Simulation summary

We ran r2SCAN on KTi4AsO2Te2 (P4/mmm) and found that its bulk modulus is 69 GPa.

When LuHf2ON3 (Cmcm, No. 63) is calculated with r2SCAN, the shear modulus is 132 GPa and the Young's modulus E is 330 GPa.

We ran r2SCAN on Fe2Au (I4/mmm, No. 139) and found that its formation energy is 0.01 eV atom⁻¹.

When the (100) surface of Ti16Sn3TeO40 (P1) is calculated with r2SCAN, the surface energy σ is 0.96 J m-2.

When a (210)-oriented surface of baryte (barium sulfate) is calculated with PBEsol, the surface energy σ is 0.33 J m-2.

We ran r2SCAN on a (0001)-oriented surface of Mg2TiB4 (R-3m, No. 166) (slab: large) and found that its energy of hydrogen adsorption with the regularized-restored SCAN (r²SCAN) functional is -0.38 eV, its DFT-r2SCAN CH3 adsorption energy is 0.59 eV and its r2SCAN adsorption energy of H relative to that of CH3 is -0.96 eV.

We ran r2SCAN on a (111)-oriented surface of Fe7Ni16B6 (F-43m, No. 216) (remark: on the FeNi side of (111), with the saddle 0.16 eV below the gas) and found that its energy barrier for dissociating gaseous H2O on the surface (r²SCAN) is 0.00 eV.

We ran r2SCAN+rVV10 on Tb2CdTe4 (Fd-3m) (remark: 4f moments left out) and found that its magnetic moment is 0.00 μ_B/atom.